Calculated properties

alpha-Al2O3 (R-3c), Mg on Al's site next to interstitial Cu, charge +1, spin 1/2, about C1 symmetry, nucleus: Al with 6 O at 1.82 to 1.98 Å and 1 Cu at 2.26 Å, 2.26 Å from the atom with the most spin
functional: HSE
remark: the isotropic part lacks core polarization
smallest-magnitude principal component of A(²⁷Al): -3.54 MHz
intermediate-magnitude principal value of the ²⁷Al hyperfine tensor: -6.03 MHz
principal ²⁷Al hyperfine coupling of largest magnitude: -6.58 MHz

wurtzite AlN (P6₃mc, hexagonal), Be–vacancy defect pair (Be_{Al}–V_{N}), charge -1, spin 1/2, about Cs symmetry, nucleus: Al with 3 N at 1.92 to 1.96 Å, 2.98 Å from the atom with the most spin, mean of 2 alike
functional: HSE
remark: the isotropic part lacks core polarization
smallest-magnitude principal component of A(²⁷Al): 69.2 MHz
intermediate-magnitude principal value of the ²⁷Al hyperfine tensor: 73.1 MHz
principal ²⁷Al hyperfine coupling of largest magnitude: 113 MHz